crystal; case; theory; ΔE_mix vs. isostructural 2D WMoS3Se and 2D WMoTe3Se [meV per atom]
WMoTeS2Se; 2D form; rev-vdW-DF2; 30.18